Simulation summary

Compound, Symmetry, System, Functional, Remark, Result
Ge3 La1 Ni3, "P4/nmm, #129", "(104) slab, without spin polarization", DFT (r2SCAN), -, E_surf 1.0 J/m2
TbNi2Sb2, P4/nmm, -, DFT (r2SCAN), 4f moments left out, net spin moment 0.0 Bohr magnetons per atom
MAB phase Mn2AlB2, "Cmmm, #65", -, DFT (r2SCAN), -, net spin moment 0.0 Bohr magnetons per atom
LaTi3TaN5, Pmmn, (103) surface, DFT (PBEsol), -, work function Φ 2.9 eV
Ge1 Sc2 Se4, "R-3m, #166", -, DD-RSH-CAM with spin-orbit coupling, -, computed lowest direct band-to-band transition energy minus band gap in DD-RSH-CAM 0.04 eV
Cs1 Lu1 Si4 Te10, "I-4, #82", -, hybrid DFT (HSE06), -, computed minimum direct energy gap 2.40 eV; computed energy gap including spin-orbit interaction 2.39 eV
O2 Tl1 Y1, "R-3m, #166", -, r²SCAN+rVV10, -, volume 17 Å3/atom
Ag15 In1 N32 P15 Sc1, "I-4, #82", -, r²SCANh, -, volume 11 Å3/atom